According to LAK, W7NbC8 (space group Fm-3m) (remark: doubtful: it includes the strain energy of another functional's geometry) has an energy of mixing ΔE_mix (reference states: NbC and WC, both in space group Fm-3m) of -6.004 meV/atom.
According to PET-MAD-S 1.6 (machine-learned potential), W3NbC4 (space group Pm-3m) (remark: doubtful: the cell and its end members may not have kept one structure) has an energy of mixing ΔE_mix (reference states: NbC and WC, both in space group Fm-3m) of -7.601 meV/atom.
At the r2SCAN level, NbWC2 (space group P4/mmm) (remark: doubtful: it includes the strain energy of another functional's geometry) shows an energy of mixing ΔE_mix (reference states: NbC and WC, both in space group Fm-3m) of -13.69 meV/atom.